{"compound": "IrPd2Zn5", "space_group": "I4/mmm", "method": "r2SCAN+SOC", "density of states within about 0.4 eV of the Fermi level [states/eV per atom]": 0.281}
{"compound": "Pd7AlGe2", "space_group": "#139", "system": "(100) facet, d_slab = 4.0 Å", "method": "GGA-PBEsol", "density of states within about 0.2 eV of the Fermi level [states/eV per atom]": 0.525}
{"compound": "Sc6In2O", "space_group": "#225", "system": "(111) facet, d_slab = 20.5 Å", "method": "r²SCAN", "mean distance to the nearest neighbour [Å]": 2.429, "distance between the film's outermost nuclei [Å]": 18.21, "shortest distance between two atoms [Å]": 2.209}
{"compound": "TaNbVN3", "space_group": "#156", "method": "PET-OMAD-S (machine-learned potential)", "bulk modulus [GPa]": 310}